Computed values

Task: estimate the r²SCAN with HSE06 band edges result for the Er3Si5/silicon(001) interface, with interfacial Pd (remark: this method failed its lab check; 4f levels left out).
Answer: Schottky barrier Φn 0.23 eV and Schottky barrier Φp 0.89 eV

Task: estimate the r²SCAN+rVV10 with HSE06 band edges result for palladium disulfide monolayer contacted by platinum ditelluride (remark: this method failed a lab check: a barrier's change between two contacts, against spectra).
Answer: Schottky barrier Φn 0.488 eV and Schottky barrier Φp 1.749 eV

Task: estimate the r²SCAN+rVV10 with HSE06 band edges result for a hexagonal tungsten carbide (10-10) contact to tetragonal InGaP2(001) [zincblende (100)] (remark: this method failed a lab check: a barrier's change between two metals on one substrate).
Answer: Schottky barrier Φn 1.08 eV and Schottky barrier Φp 0.70 eV

Task: estimate the r²SCAN+rVV10 with HSE06 band edges result for a tetragonal CoPt(001) contact to hexagonal indium nitride (11-20) (remark: this method failed a lab check: a barrier's change between two metals on one substrate).
Answer: Schottky barrier Φn -0.65 eV and Schottky barrier Φp 1.33 eV

Task: estimate the r²SCAN+rVV10 with HSE06 band edges result for an α-Pt2Si(100) contact to trigonal samarium oxysulfide (01-11) (remark: this method failed a lab check: a barrier's change between two metals on one substrate; 4f levels left out).
Answer: Schottky barrier Φn 1.51 eV and Schottky barrier Φp 2.43 eV

Q: What does r²SCAN+rVV10 with HSE06 band edges give for a fcc aluminum(111) contact to rhombohedral barium hexafluorogermanate (11-20) (remark: this method failed a lab check: a barrier's change between two metals on one substrate)?
A: The Schottky barrier Φn is 1.78 eV and the Schottky barrier Φp is 6.78 eV.

Task: estimate the r²SCAN with HSE06 band edges result for the scandium monogermanide/c-BN(001) interface (remark: this method failed its lab check).
Answer: Schottky barrier Φn 3.54 eV and Schottky barrier Φp 2.24 eV

Q: What does r²SCAN with HSE06 band edges give for the PtPb4/InGaP2(001) interface (remark: this method failed its lab check)?
A: The Schottky barrier Φn is 0.96 eV and the Schottky barrier Φp is 0.77 eV.

Q: What does r²SCAN with HSE06 band edges give for YS on GaAs(001) (remark: this method failed its lab check)?
A: The Schottky barrier Φn is 1.00 eV and the Schottky barrier Φp is 0.23 eV.

Task: estimate the r²SCAN with HSE06 band edges result for PdTe on ZnO(0001) (remark: this method failed its lab check).
Answer: Schottky barrier Φn -0.38 eV and Schottky barrier Φp 2.88 eV

Q: What does r²SCAN with HSE06 band edges give for the niobium disilicide/aluminum nitride (000-1) interface (remark: this method failed its lab check)?
A: The Schottky barrier Φn is 2.11 eV and the Schottky barrier Φp is 3.50 eV.

Task: estimate the r²SCAN with HSE06 band edges result for the Ni4B3/silicon(111) interface (remark: this method failed its lab check).
Answer: Schottky barrier Φn 0.58 eV and Schottky barrier Φp 0.54 eV